DFT results

orthorhombic CuGa2VN4 (Pmn21, orthorhombic) | r²SCAN | magnetization M: 0.00 μB per atom
monoclinic Li3Fe2O5 (Cm, monoclinic) | r2SCAN+U | magnetization M: 0.00 μB per atom
CrZr2AsSe4 (P3m1) | r2SCAN+rVV10 (remark: the magnetic order is undecided) | magnetization M: 0.36 μB per atom
tetragonal HfV2Co (P4mm, tetragonal) | r²SCAN (remark: the magnetic order is undecided) | magnetization M: 0.10 μB per atom